crystal; symmetry; method; result
Cl8Ge2MnTl; P-1; r2SCAN+U+rVV10; "valence band DOS mass 2.7 m₀; hole effective density of states (Nv) at 300 K 1.1e+20 cm⁻³; separation of the two highest valence bands in the VBM spin channel 0.01 eV"
Br2Cl2KNbO; C2; r2SCAN+rVV10; "valence band DOS mass 4.2 m₀; hole effective density of states (Nv) at 300 K 2.2e+20 cm⁻³; energy separation between the two highest valence bands 0.03 eV"
AgBSe2; P-1; r2SCAN+rVV10; "valence band DOS mass 3.2 m₀; hole effective density of states (Nv) at 300 K 1.4e+20 cm⁻³; energy separation between the two highest valence bands 0.22 eV"
AlLiP2S6; C2/c; r2SCAN+rVV10; "valence band DOS mass 3.6 m₀; hole effective density of states (Nv) at 300 K 1.7e+20 cm⁻³; energy separation between the two highest valence bands 0.03 eV"
C10H10AgBF4N4S; P21212; r2SCAN+rVV10; "valence band DOS mass 12 m₀; hole effective density of states (Nv) at 300 K 1.1e+21 cm⁻³; energy separation between the two highest valence bands 0.00 eV"
Sm2(Se2O5)2(SeO3); P21/c; r2SCAN+rVV10; "valence band DOS mass 4.1 m₀; hole effective density of states (Nv) at 300 K 2.1e+20 cm⁻³; energy separation between the two highest valence bands 0.00 eV"
magnesium thioindate; P-1; r2SCAN+rVV10; "valence band DOS mass 7.3 m₀; hole effective density of states (Nv) at 300 K 5e+20 cm⁻³; energy separation between the two highest valence bands 0.00 eV"
Pt2IrO6; C2/m; r2SCAN+rVV10; "valence band DOS mass 5.5 m₀; hole effective density of states (Nv) at 300 K 3.2e+20 cm⁻³; separation of the two highest valence bands in the VBM spin channel 0.08 eV"